Calculated properties

Formula; Case; Theory; Remark; IIR per cell (in-plane, x + y) [km/mol]
α-cristobalite SiO2(101) surface with 4.9 single silanol groups per nm²; band of the antisymmetric deformation of CH3 bonded to Si (4 modes per cell) at the reacting site after the step O-H* + SiMe3(OMe) → O-SiMe2(OMe)* + CH4, 1.6 nm² surface cell; DFT (PBEsol); "not checked against measurements; the product may have lower forms; rough, from few k-points"; 8.2